Computed values

SrHgSn [P6_3mc, hexagonal] was studied in r2SCAN meta-GGA, where its atomic volume equals 29.2 Å³/atom.